formula & symmetry & system & method & result \\
\hline
Ag$_{5}$AuSe$_{3}$ & P$\bar{1}$ & gold-197 Mössbauer spectra & DFT-r2SCAN & Au quadrupole splitting 2.71 mm/s; EFG tensor eigenvalue V$_{zz}$ for Au 24.6 ×10²¹ V/m²; η of the EFG at Au 0.48 \\
LaIrPdSi$_{2}$ & I$\bar{4}$m2 & iridium-193 Mössbauer spectra & DFT-r2SCAN & Ir quadrupole splitting -2.30 mm/s; EFG tensor eigenvalue V$_{zz}$ for Ir -14.9 ×10²¹ V/m²; η of the EFG at Ir 0.00 \\
Sc2IrIn8 & P4/mmm & 193Ir Mössbauer spectrum & DFT-r2SCAN & Ir quadrupole splitting 0.87 mm/s; EFG tensor eigenvalue V$_{zz}$ for Ir 5.65 ×10²¹ V/m²; η of the EFG at Ir 0.00 \\
Hf$_{3}$Cu$_{2}$Au & P4mm & gold-197 Mössbauer spectra & DFT-r2SCAN & Au quadrupole splitting -1.23 mm/s; EFG tensor eigenvalue V$_{zz}$ for Au -11.6 ×10²¹ V/m²; η of the EFG at Au 0.00 \\
La$_{4}$Rh$_{3}$Au & Pmm2 & gold-197 Mössbauer spectra & DFT-r2SCAN & Au quadrupole splitting 2.34 mm/s; EFG tensor eigenvalue V$_{zz}$ for Au 21.8 ×10²¹ V/m²; η of the EFG at Au 0.23 \\
Ni3AuGe6 & R-3m & 197Au Mössbauer spectrum & DFT-r2SCAN & Au quadrupole splitting -2.71 mm/s; EFG tensor eigenvalue V$_{zz}$ for Au -25.6 ×10²¹ V/m²; η of the EFG at Au 0.00 \\
LaAuO$_{3}$ & P2$_{1}$/m & gold-197 Mössbauer spectra & DFT-r2SCAN & Au quadrupole splitting 2.10 mm/s; EFG tensor eigenvalue V$_{zz}$ for Au 18.5 ×10²¹ V/m²; η of the EFG at Au 0.66 \\
LaAuCd$_{2}$ & Cmcm & gold-197 Mössbauer spectra & DFT-r2SCAN & Au quadrupole splitting 2.85 mm/s; EFG tensor eigenvalue V$_{zz}$ for Au 26.8 ×10²¹ V/m²; η of the EFG at Au 0.06 \\
LaYNiIr & Amm2 & iridium-193 Mössbauer spectra & DFT-r2SCAN & Ir quadrupole splitting -2.40 mm/s; EFG tensor eigenvalue V$_{zz}$ for Ir -14.1 ×10²¹ V/m²; η of the EFG at Ir 0.82 \\
SrIrAl4 & Pmma & 193Ir Mössbauer spectrum & DFT-r2SCAN & Ir quadrupole splitting -1.31 mm/s; EFG tensor eigenvalue V$_{zz}$ for Ir -7.86 ×10²¹ V/m²; η of the EFG at Ir 0.72 \\
La$_{2}$IrPdZn & P4/nmm & iridium-193 Mössbauer spectra & DFT-r2SCAN & Ir quadrupole splitting 1.99 mm/s; EFG tensor eigenvalue V$_{zz}$ for Ir 12.9 ×10²¹ V/m²; η of the EFG at Ir 0.00 \\
LaIrO$_{3}$ & Pnma & iridium-193 Mössbauer spectra & DFT-r2SCAN & Ir quadrupole splitting -0.98 mm/s; EFG tensor eigenvalue V$_{zz}$ for Ir -6.17 ×10²¹ V/m²; η of the EFG at Ir 0.46 \\
BaAuZn2Ga & I4mm & 197Au Mössbauer spectrum & DFT-r2SCAN & Au quadrupole splitting -1.23 mm/s; EFG tensor eigenvalue V$_{zz}$ for Au -11.6 ×10²¹ V/m²; η of the EFG at Au 0.00 \\
Pd$_{3}$Au$_{2}$In$_{3}$ & P6$_{3}$/mcm & gold-197 Mössbauer spectra & DFT-r2SCAN & Au quadrupole splitting -1.52 mm/s; EFG tensor eigenvalue V$_{zz}$ for Au -14.4 ×10²¹ V/m²; η of the EFG at Au 0.00 \\
IrCuZn$_{2}$ & Cmmm & iridium-193 Mössbauer spectra & DFT-r2SCAN & Ir quadrupole splitting 2.40 mm/s; EFG tensor eigenvalue V$_{zz}$ for Ir 13.8 ×10²¹ V/m²; η of the EFG at Ir 0.90 \\
Ca$_{2}$AuAl$_{7}$ & P4mm & gold-197 Mössbauer spectra & DFT-r2SCAN & Au quadrupole splitting -1.72 mm/s; EFG tensor eigenvalue V$_{zz}$ for Au -16.2 ×10²¹ V/m²; η of the EFG at Au 0.00 \\